We ran r²SCAN on a Ga atom (bonded to 4 O; 3.21 Å from the defect) at interstitial H (charge -1; as H on metal; nearest metals Ga at 1.6 Å, Ga at 1.7 Å, Ga at 2.7 Å, Ga at 3.1 Å and Ga at 3.1 Å) in amorphous ternary oxide containing indium and gallium in a mole ratio of 1 to 5 (remark: such values missed their lab check; a learned potential made the glass; usually not the lowest form at this charge) and found that its ⁷¹Ga C_Q is 13.7 MHz and its electric field gradient asymmetry parameter is 0.20.
When a Ga atom (bonded to 5 O at 1.88 to 2.02 Å) in amorphous phase of In-Ga-Zn-O with 1:4:1 cation stoichiometry (melt-quench model no. 7, without defects) is calculated with HSE06 on r2SCAN geometries (remark: such values missed their lab check; a learned potential made the glass; the sign means little, as η is near 1), the ⁷¹Ga C_Q is 8.2 MHz.
When a Ga atom (with a share of the trapped electrons; neighbours O at 1.87, 1.95 and 1.97 Å; nearest metal Ga at 2.42 Å; 1.6 Å from the defect) at an O vacancy (charge 0; the missing O was bonded to 3 Ga; nearest metals Ga at 1.4 Å, Ga at 1.6 Å, Ga at 2.3 Å, In at 3.2 Å and In at 3.7 Å) in amorphous ternary oxide containing indium and gallium in a mole ratio of 1 to 2 is calculated with HSE06 on r2SCAN geometries (remark: such values missed their lab check; a learned potential made the glass; includes a lasting rearrangement of the glass), the ⁷¹Ga C_Q is -22.3 MHz and the electric field gradient asymmetry parameter is 0.83.
When a Ga atom (bonded to 4 O; 3.68 Å from the defect) at an O vacancy (charge 0; the missing O was bonded to 3 Ga; nearest metals Ga at 1.5 Å, Ga at 1.7 Å, Ga at 2.4 Å, Ga at 3.1 Å and Ga at 3.4 Å) in amorphous ternary oxide containing gallium and zinc in a mole ratio of 5 to 1 is calculated with r²SCAN (remark: such values missed their lab check; a learned potential made the glass), the ⁷¹Ga C_Q is -20.0 MHz and the electric field gradient asymmetry parameter is 0.88.
We ran LAK on r2SCAN geometries on a Ga atom (bonded to 5 O; to 4 O without the defect; 2.48 Å from the defect) at interstitial H (charge +1; as a hydroxyl; nearest metals Ga at 2.4 Å, Ga at 2.5 Å, Ga at 2.8 Å, Ga at 3.0 Å and Ga at 3.1 Å) in amorphous Ga₂O₃ (remark: such values missed their lab check; a learned potential made the glass; includes a lasting rearrangement of the glass) and found that its ⁷¹Ga C_Q is -27.4 MHz.
We ran HSE06 on r2SCAN geometries on a Ga atom (bonded to 4 O; 3.28 Å from the defect) at an O vacancy holding one H (charge +1; as H on metal; the missing O was bonded to 2 Ga and 1 Zn; nearest metals Zn at 1.7 Å, Ga at 1.8 Å, Ga at 3.1 Å, Ga at 3.3 Å and Ga at 3.3 Å) in amorphous ternary oxide containing gallium and zinc in a mole ratio of 2 to 1 (remark: such values missed their lab check; a learned potential made the glass) and found that its ⁷¹Ga C_Q is 20.0 MHz.
When a Ga atom (bonded to 5 O at 1.85 to 1.98 Å) in amorphous phase of In-Ga-Zn-O with 2:3:1 cation stoichiometry (melt-quench model no. 5, without defects) is calculated with r²SCAN (remark: such values missed their lab check; a learned potential made the glass; the sign means little, as η is near 1), the ⁷¹Ga C_Q is 12.7 MHz and the electric field gradient asymmetry parameter is 0.95.